DFT results

## hexagonal Ru (elemental ruthenium) (P6_3/mmc, hexagonal), cleavage fracture on a (0001) plane decorated with Sn_Ru substitutional defects, 3.95 Sn per nm² or 1 per 4 primitive cells of the plane, neutral cell, cut between atomic planes 2.13 Å apart
r2SCAN+rVV10 on r2SCAN geometries results
remark: the same calculation in r2SCAN missed its lab check; r2SCAN probably overstates the clean faces' magnetism
change in relaxed work of separation per Sn atom (bulk-to-surface segregation energy, negative if embrittling): -2.31 eV
relative shift of the relaxed separation work from the pure-crystal value: -22.4 %